Simulation summary

Q: What does DFT-r2SCAN give for monoclinic Zr3Sc7Cs3S15 [Cm]?
A: The density ρ is 3.57 g/cc, the cohesion energy is 5.29 eV/atom and the density of states at the Fermi energy is 0.248 per eV per atom.